Task: estimate the r2SCAN+rVV10 result for C₂₄H₁₆N₂ in #2.
Answer: electron mass (along c) 0.62 m_e, electron mass (at 13° from b) 6.3 m_e and electron mass (at 10° from the normal to the bc plane) 16 m_e

Q: What does DFT (r2SCAN) give for ZrBaF₆ in #148?
A: The electron mass (in the ab plane) is 5.5 m_e and the electron mass (along c) is 5.0 m_e.

Task: estimate the r2SCAN+U result for TaFeO₄ in #13.
Answer: electron mass (along b) 9.4 m_e and electron mass (along c) 16 m_e

Q: What does DFT (r2SCAN) give for Ti₃HfSr₄O₁₂ in #65?
A: The electron mass (along a) is 0.47 m_e and the electron mass (along c) is 0.49 m_e.